r2SCAN run on BaCu6As2 (space group P4/mmm) finished: magnetization M = 0.00 μ_B/atom
r2SCAN+U run on Mn3TiO6 (space group R3) finished: magnetization M = 0.00 μ_B/atom
r2SCAN run on CaBe2(BO3)2 (space group C2/c, #15) finished: magnetization M = 0.00 μ_B/atom
r2SCAN run on Ba2Cd17 (space group R-3m) finished: magnetization M = 0.00 μ_B/atom
r2SCAN+rVV10 run on FrSrSb (space group P-6m2) finished: magnetization M = 0.00 μ_B/atom
r2SCAN+rVV10 run on La4PI5 (space group C2/m, #12) finished: magnetization M = 0.00 μ_B/atom
r2SCAN run on tetragonal perovskite KMnF3 (space group I4/mcm, #140) finished: magnetization M = 0.00 μ_B/atom
r2SCAN run on ScIr2C2 (space group P-3m1, #164) finished: magnetization M = 0.00 μ_B/atom